Compound	Symmetry	Case	Theory	Result
rhombohedral GaTi₂C	R3m	-	SevenNet-0 (machine-learned potential)	formation energy -0.84 eV per atom
orthorhombic Ti₂SrBaO₆	Pmm2	m/n superlattice, m = 2, n = 2	PBEsol	mean distance from Sr to its 12 nearest neighbours 2.769 Å